DFT results

Compound  Symmetry  System  Method  Result  experimental value
Cu<sub>5</sub>NiSn<sub>2</sub>  Amm2  -  r2SCAN  a 4.276 Å; b-axis length 5.389 Å; lattice parameter c 9.569 Å; calculated density 9.245 g cm⁻³; ⟨d<sub>NN</sub>⟩ 2.577 Å; minimum first-shell coordination distance d<sub>min</sub> of Cu 2.523 Å  -
SnSi5C6  Cm  +1.5% uniaxial strain along [001]  PBE  a 16.52 Å; b-axis length 3.162 Å; lattice parameter c 5.288 Å; calculated density 3.984 g cm⁻³; ⟨d<sub>NN</sub>⟩ 1.915 Å; minimum first-shell coordination distance d<sub>min</sub> of C 1.841 Å  -
ZrTa<sub>2</sub>W<sub>3</sub>C<sub>6</sub>  Cm  +1.6% uniaxial strain along [010]  PBE  a 16.27 Å; b-axis length 3.196 Å; lattice parameter c 5.457 Å; calculated density 13.31 g cm⁻³; ⟨d<sub>NN</sub>⟩ 2.174 Å; minimum first-shell coordination distance d<sub>min</sub> of C 2.106 Å  -
WMo<sub>3</sub>N<sub>4</sub>  C2/m  -2.4% biaxial strain in the (100) plane  r2SCAN  a 12.54 Å; b-axis length 2.784 Å; lattice parameter c 4.831 Å; calculated density 11.26 g cm⁻³; ⟨d<sub>NN</sub>⟩ 2.157 Å; perpendicular strain ε<sub>⊥</sub> along the (100) normal 1.548 %  -
NaYBi<sub>6</sub>  P4/mmm  +0.75% uniaxial strain along [001]  PBEsol  a 4.802 Å; lattice parameter c 10.06 Å; calculated density 9.774 g cm⁻³; ⟨d<sub>NN</sub>⟩ 3.396 Å; minimum first-shell coordination distance d<sub>min</sub> of Na 3.396 Å; maximum first-shell Na–neighbour separation r<sub>max</sub> 3.490 Å  -
Na2Mn2AsSb  P4mm  -2.25% biaxial strain in the (001) plane  PBEsol  a 4.069 Å; lattice parameter c 7.368 Å; calculated density 4.799 g cm⁻³; ⟨d<sub>NN</sub>⟩ 2.706 Å; minimum first-shell coordination distance d<sub>min</sub> of As 2.486 Å; maximum first-shell As–neighbour separation r<sub>max</sub> 2.486 Å  -
ZrTiO<sub>4</sub> (zirconium titanate)  Cmmm  +0.8% biaxial strain in the (100) plane  PBE  a 6.683 Å; b-axis length 6.833 Å; lattice parameter c 3.158 Å; calculated density 4.677 g cm⁻³; ⟨d<sub>NN</sub>⟩ 2.011 Å; minimum first-shell coordination distance d<sub>min</sub> of Ti 1.974 Å  unstrained ZrTiO4 (orthorhombic, Pbcn): density = 5.06 g/cm³
MgZn2O3  Imm2  -  PBE  a 3.278 Å; b-axis length 9.798 Å; lattice parameter c 4.599 Å; calculated density 4.566 g cm⁻³; ⟨d<sub>NN</sub>⟩ 1.991 Å  -
SnTe (tin telluride)  Cmcm  -  rev-vdW-DF2  a 4.510 Å; b-axis length 12.38 Å; lattice parameter c 4.565 Å; calculated density 6.420 g cm⁻³; ⟨d<sub>NN</sub>⟩ 2.945 Å; minimum pair distance r<sub>min</sub> around Sn sites 2.945 Å  SnTe (cubic, Fm-3m): density = 6.445 g/cm³ (298 K)
Cd<sub>4</sub>Se<sub>2</sub>STe  Pmm2  +3% uniaxial strain along [100]  r2SCAN  a 4.503 Å; b-axis length 8.776 Å; lattice parameter c 5.998 Å; calculated density 5.375 g cm⁻³; ⟨d<sub>NN</sub>⟩ 2.634 Å; minimum first-shell coordination distance d<sub>min</sub> of Se 2.663 Å  -
YAgSi  P-62m  -  PBEsol  a 6.940 Å; lattice parameter c 4.157 Å; calculated density 6.460 g cm⁻³; ⟨d<sub>NN</sub>⟩ 2.745 Å  -
NbN (niobium nitride)  P6<sub>3</sub>mc  at 6 GPa  PBEsol  a 3.115 Å; lattice parameter c 5.943 Å; calculated density 7.112 g cm⁻³; ⟨d<sub>NN</sub>⟩ 1.952 Å; minimum first-shell coordination distance d<sub>min</sub> of N 1.952 Å; maximum first-shell N–neighbour separation r<sub>max</sub> 2.067 Å  NbN (NaCl type, Fm-3m) at ambient pressure: density = 8.4 g/cm³